Calculated properties

HSE06 predicts that Pb2SnS3 in Immm has a calculated Eg^dir of 0.369 eV.
LDA predicts that Ba4AsSe2Br in P2/m, no. 10 has a calculated Eg^dir of 0.349 eV.